First-principles data

Copper at an interstitial site next to barium at the hafnium position in monoclinic hafnia (charge +1, spin 1, about C1 symmetry, nucleus: Ba with 8 O at 2.38 to 3.25 Å, part of the defect, 3.16 Å from the atom with the most spin) was studied in HSE06 (remark: the isotropic part lacks core polarization), where its principal ¹³⁷Ba hyperfine value (smallest in size) equals 29.1 MHz, its principal ¹³⁷Ba hyperfine value (middle in size) equals 29.8 MHz and its principal ¹³⁷Ba hyperfine value (largest in size) equals 73.1 MHz.